DFT results

HSE run on ordered Sn0.5Si0.5O2 (I-4) finished: volume = 18.4 Å³ per atom
r²SCANh run on SrH2PbO2BrCl (Cm), +3% uniaxial strain along [100] finished: theoretical smallest direct gap = 4.378 eV
GGA-PBEsol run on Cs2NaAt3 (P-3m1) finished: volume = 50.4 Å³ per atom
GGA-PBEsol run on Na4BaAs2 (R-3m) finished: bulk modulus = 28 GPa